r2SCAN gives lanthanum copper tin selenide (LaCuSnSe3) (space group Pnma) a mean Bader charge on lanthanum atoms of 1.82 e, a mean Bader charge on copper atoms of 0.39 e, a mean Bader charge on tin atoms of 0.97 e and a mean Bader charge on selenium atoms of -1.06 e.